DFT results

crystal, space group, system, theory, remark, result
LaRuSn3, I4mm, -, DFT (PBEsol), -, lowest q = 0 optical phonon frequency ν_opt (minus sign if imaginary) 72.66 cm⁻¹
IrAsTe, P2_13, "Ir_As[0], 48-atom simulation cell", BEEF-vdW, -, theoretical largest E_g near the Fermi energy 0.852 eV; theoretical energy separation between the highest filled and lowest empty states 0.852 eV
Al3Cu7(110), C2/m, t_film = 10.7 Å, EAM (force field), -, surface energy 1.60 J/m^2
Ra2Si, Fm-3m, -, DFT (r2SCAN), -, formation energy per atom -0.26 eV atom⁻¹
chalcopyrite ZnSiAs2, I-42d, "Br substituting for As, 1 in 16", DFT (r2SCAN), -, ΔE_sub 1.66 eV
ordered Mg1.5Cd0.5SnO4, Imm2, -, optB88-vdW, -, theoretical largest E_g near the Fermi energy 2.212 eV; theoretical energy separation between the highest filled and lowest empty states 2.212 eV
Cu4O3, I41/amd, "W substituting for Cu (4-fold site), 1 in 16", WC, doubtful: it includes the strain energy of another functional's geometry, ΔE_sub -0.93 eV
Mn2YbGe2, I4/mmm, "V_Yb[0], 25-atom simulation cell", mBEEF, 4f moments left out, DOS within ~0.4 eV of E_F 0.532 states/eV per atom; degree of spin polarisation around E_F -34.03 %; net spin magnetic moment per cell 24.8 μ_B; largest atomic spin magnetic moment 2.822 μ_B